At the v2-sregTM level, Ta₈Pt (Fmmm, no. 69) shows a computed band gap of 0.0 eV.

According to HSE06 hybrid DFT, ScAgCuIn (F-43m) has a computed band gap of 0.0 eV.

At the r2SCAN meta-GGA level, Zr₂Co₂Au (P4/mbm, no. 127) shows a computed band gap of 0.0 eV.

According to HSE06 hybrid DFT, SrMgH₄ (010) (Cmc2₁, no. 36) (d_slab = 6.6 Å) has a computed band gap of 4.0 eV.

At the HSE06 hybrid DFT level, SrB₂C₂ (100) (P4/mbm, no. 127) (d_slab = 8.1 Å) shows a computed band gap of 1.4 eV.

According to HISS, YScIrNi (110) (F4̄3m, no. 216) (d_slab = 11.6 Å) has a computed band gap of 0.0 eV.

According to HISS, a sheet of HfZrS2Se2 (Pm) (2 layers) has a computed band gap of 1.8 eV.

At the vdW-DF-C09 level, TiCuAl (112̄0) (P6̄m2, no. 187) (d_slab = 6.3 Å) shows a computed band gap of 0.0 eV.